Relaxed structures from a DFT study of the aqueous cleavage of the Si-Si bond of SiF3-Si(GeH3)3 (a cluster model of SiGe) by OH⁻; 3 further explicit waters

They can include metastable forms and fragments. Learned potentials proposed many of the starting structures.

The reactants' complex (3 F, 3 Ge, 16 H, 4 O and 2 Si atoms, charge -1, singlet), relaxed in B3LYP-D4 in a continuum of water:
28
pbc="F F F"
F -3.157 0.519 0.879
Si -1.604 0.678 0.395
F -1.392 2.238 0.737
F -1.816 0.512 -1.192
Si -0.43 -0.912 1.611
Ge 0.745 -2.397 0.152
Ge -2.029 -2.126 2.914
Ge 1.075 0.261 3.055
O 0.666 1.119 -0.558
O 1.105 -0.135 -2.844
O 0.745 1.81 -4.412
O 0.098 3.32 -2.345
H -0.102 -2.73 -1.09
H 2.087 -1.789 -0.295
H 1.029 -3.707 0.918
H -3.046 -2.844 2.002
H -1.307 -3.188 3.769
H -2.801 -1.181 3.857
H 2.121 1.036 2.23
H 0.303 1.257 3.943
H 1.806 -0.749 3.963
H 0.904 0.581 -1.372
H 1.464 1.165 -0.012
H 2 -0.472 -2.992
H -0.005 1.616 -4.993
H 0.968 0.649 -3.536
H 0.262 2.694 -1.614
H 0.313 2.773 -3.169

The products' complex (3 F, 3 Ge, 16 H, 4 O and 2 Si atoms, charge -1, singlet), relaxed in B3LYP-D4 in a continuum of water:
28
pbc="F F F"
F -0.604 -3.834 -0.902
Si -0.091 -2.48 -1.775
F 0.422 -1.132 -2.699
F 0.01 -3.407 -3.13
Si 0.254 1.463 0.541
Ge 2.505 1.402 -0.254
Ge 0.148 2.873 2.469
Ge -1.241 2.295 -1.126
O -2.228 -1.869 1.271
O 0.458 -2.575 1.948
O 1.247 -2.361 -0.774
O -1.546 -1.725 -1.415
H 2.679 0.427 -1.437
H 3.467 0.96 0.871
H 2.939 2.806 -0.726
H -1.285 2.935 3.04
H 1.085 2.361 3.584
H 0.579 4.31 2.109
H -1.308 1.369 -2.359
H -2.669 2.429 -0.554
H -0.785 3.69 -1.602
H -2.043 -1.788 0.305
H 0.826 -2.52 1.041
H -2.368 -0.958 1.569
H -0.167 0.095 0.933
H 1.821 -1.608 -0.977
H -1.619 -0.827 -1.771
H -0.484 -2.332 1.82

An intermediate (3 F, 3 Ge, 16 H, 4 O and 2 Si atoms, charge -1, singlet), relaxed in B3LYP-D4 in a continuum of water:
28
pbc="F F F"
F 0.675 0.457 -2.322
Si -0.92 0.564 -1.649
F -2.538 0.632 -1.06
F -1.524 0.461 -3.187
Si -0.462 -1.35 -0.363
Ge 1.612 -1.142 0.815
Ge -0.264 -3.266 -1.78
Ge -2.136 -1.805 1.277
O -0.979 2.233 1.671
O 1.73 2.642 1.905
O -0.644 2.104 -1.056
O 1.924 3.062 -0.81
H 1.43 -0.346 2.129
H 2.179 -2.526 1.209
H 2.693 -0.419 -0.017
H 0.111 -4.534 -0.979
H 0.824 -3.057 -2.857
H -1.592 -3.561 -2.515
H -2.327 -0.593 2.221
H -1.767 -3.014 2.169
H -3.511 -2.109 0.639
H -1.281 1.354 1.95
H 2.143 1.792 2.124
H 0.758 2.454 1.914
H 0.292 2.418 -1.105
H -0.957 2.191 0.683
H 2.582 2.452 -1.176
H 1.95 2.907 0.167

An intermediate (3 F, 3 Ge, 16 H, 4 O and 2 Si atoms, charge -1, singlet), relaxed in B3LYP-D4 in a continuum of water:
28
pbc="F F F"
F -0.407 2.105 3.487
Si -1.558 1.329 2.714
F -1.856 2.137 1.378
F -2.861 1.518 3.611
Si -0.271 0.192 -1.594
Ge -0.83 2.355 -2.516
Ge 1.561 0.988 -0.23
Ge 1.121 -0.51 -3.442
O -1.868 -1.689 0.643
O 1.286 -1.558 2.654
O -1.171 -0.184 2.494
O 0.039 -3.557 1.204
H -1.826 2.26 -3.711
H 0.35 3.214 -3.068
H -1.544 3.292 -1.498
H 1.104 1.749 1.048
H 2.595 1.95 -0.896
H 2.445 -0.173 0.327
H 2.197 0.498 -3.954
H 1.928 -1.806 -3.127
H 0.299 -0.873 -4.715
H -1.232 -2.443 0.764
H 1.882 -1.098 2.039
H -1.517 -0.812 1.709
H 0.489 -0.988 2.685
H -1.517 -1.197 -0.151
H 0.577 -3.793 0.433
H 0.585 -2.907 1.711

An intermediate (3 F, 3 Ge, 16 H, 4 O and 2 Si atoms, charge -1, singlet), relaxed in B3LYP-D4 in a continuum of water:
28
pbc="F F F"
F -0.389 2.072 3.542
Si -1.556 1.282 2.776
F -1.847 2.159 1.466
F -2.848 1.543 3.694
Si -0.22 0.2 -1.557
Ge -0.844 2.335 -2.488
Ge 1.627 0.999 -0.225
Ge 1.091 -0.586 -3.423
O -1.747 -1.646 0.583
O 1.147 -1.512 2.69
O -1.245 -0.222 2.521
O 0.063 -3.443 1.1
H -1.902 2.211 -3.623
H 0.308 3.176 -3.119
H -1.498 3.286 -1.445
H 1.176 1.809 1.023
H 2.674 1.916 -0.928
H 2.483 -0.164 0.367
H 2.161 0.393 -3.994
H 1.885 -1.883 -3.089
H 0.218 -0.972 -4.653
H -1.09 -2.416 0.708
H 1.773 -1.013 2.142
H -1.582 -1.008 1.441
H 0.318 -0.969 2.679
H -1.374 -1.102 -0.206
H 0.637 -3.623 0.339
H 0.58 -2.822 1.68

An intermediate (3 F, 3 Ge, 16 H, 4 O and 2 Si atoms, charge -1, singlet), relaxed in B3LYP-D4 in a continuum of water:
28
pbc="F F F"
F -2.605 -1.335 0.991
Si -0.917 -1.543 0.979
F -0.991 -2.789 -0.201
F -1.009 -2.734 2.193
Si -0.687 0.071 -0.81
Ge -1.99 -0.617 -2.7
Ge 1.476 0.45 -1.766
Ge -1.528 2.265 -0.343
O -0.559 -0.336 2.186
O 2.945 -0.242 1.561
O 1.197 1.658 2.336
O 1.065 -1.996 0.937
H -3.456 -0.942 -2.315
H -2.065 0.456 -3.817
H -1.426 -1.895 -3.37
H 2.266 -0.871 -1.945
H 2.369 1.379 -0.907
H 1.401 1.103 -3.17
H -2.851 2.223 0.463
H -1.828 3.083 -1.625
H -0.547 3.133 0.487
H -0.625 -0.685 3.087
H 3.412 0.016 0.752
H 2.412 0.556 1.816
H 0.965 2.33 1.676
H 0.485 0.964 2.252
H 1.334 -2.405 0.099
H 1.758 -1.298 1.154

An intermediate (3 F, 3 Ge, 16 H, 4 O and 2 Si atoms, charge -1, singlet), relaxed in B3LYP-D4 in a continuum of water:
28
pbc="F F F"
F 1.246 1.183 2.723
Si 2.112 -0.072 2.155
F 3.729 0.067 2.039
F 2.242 -0.723 3.693
Si -1.017 1.028 -0.377
Ge -2.183 -0.585 0.989
Ge -1.728 0.133 -2.499
Ge -2.62 2.817 -0.196
O 2.026 0.751 0.522
O 3.099 -0.446 -1.509
O 1.173 -2.312 -1.092
O 1.35 -1.4 1.525
H -3.735 -0.641 0.848
H -1.94 -0.374 2.512
H -1.717 -2.045 0.718
H -1.102 -1.27 -2.771
H -3.257 -0.084 -2.709
H -1.282 0.994 -3.716
H -2.319 4.004 -1.157
H -2.641 3.458 1.222
H -4.106 2.444 -0.482
H 1.065 0.94 0.185
H 2.516 0.307 -0.255
H 3.973 -0.831 -1.342
H 2.465 -1.211 -1.499
H 0.354 -2.014 -1.52
H 1.11 -1.998 -0.162
H 1.188 -2.119 2.155
